Calculations on CdGaAsS (R3m) with GW (G₀W₀@r2SCAN) yield a theoretical least direct gap of 1.54 eV, a quasiparticle weight at valence top of 0.77, a quasiparticle weight at conduction bottom of 0.79, a theoretical band gap with spin-orbit coupling of 1.45 eV and a theoretical least direct gap with spin-orbit coupling of 1.45 eV.
Calculations on AgBr6KPu (P-31c) with r2SCAN+rVV10 yield a theoretical least direct gap of 0.46 eV and a theoretical band gap with spin-orbit coupling of 0.65 eV.
Calculations on C19H13CoNO5 (C2/c) with DFT-HSE06 yield a theoretical least direct gap of 2.94 eV.
Calculations on CuMnP (Pnma) with DFT-HSE06 yield a theoretical least direct gap of 0.62 eV.
Calculations on C13H10O3S4 (P-1) with DFT-HSE06 yield a theoretical least direct gap of 1.30 eV and a theoretical band gap with spin-orbit coupling of 1.25 eV.
With DFT-HSE06, we obtain for FK2O2Rh (P-3m1) a theoretical least direct gap of 3.69 eV and a theoretical band gap with spin-orbit coupling of 3.22 eV.
With DFT-HSE06, we obtain for O10TeV2Zn3 (P21/c) a theoretical least direct gap of 4.27 eV, a theoretical band gap with spin-orbit coupling of 4.26 eV and a theoretical least direct gap with spin-orbit coupling of 4.26 eV. As measured, O10TeV2Zn3 (phase not stated) has a band gap of 2.96 eV (monoclinic).
With DFT-HSE06, we obtain for Ag2Cl2F4Ir (P-1) a theoretical least direct gap of 1.68 eV.